Computed values

We ran r2SCAN+rVV10 on a rearranged form of amorphous HfO2 with F, after adsorbing 3.3 HF per nm² (1.20 nm² cell) (remark: a rebuilt layer, which a real surface needn't reach; from a provisional projection; one patch of a glass that a learned potential made) and found that its mean ICOHP per F–Hf bond for added F coordinated to 2 Hf and lying more than 0.6 Å below at least one of them is -3.57 eV and its mean ICOBI bond order of F–Hf bonds for an added F atom bound to 2 Hf with at least one of them over 0.6 Å higher than itself is 0.36.